{"formula": "Mo on Hf's site in amorphous Hf41Si11N48", "case": "mean over sites", "xc": "RPBE on r2SCAN geometries", "remark": "not checked against measurements; a learned potential made the glass; the electronic state varies in some hops; some hops differ from the host atom's; sites were chosen for an easy hop of the host's atom", "difference in vacancy-mediated diffusion activation energy from Hf self-diffusion, taken as barrier difference less vacancy binding energy [eV]": 0.20}